1. cubic InLi2Pd in No. 216, -1% axial strain in the [111] direction: RPBE average volume per atom 17 Å³ per atom
2. post-perovskite Ga2O3: r2SCAN+D3(BJ) (remark: doubtful: it includes the strain energy of another functional's geometry) formation enthalpy -1.9 eV/atom [observed: Ga2O3 (β, monoclinic, C2/m): formation enthalpy = -1089.1 kJ/mol]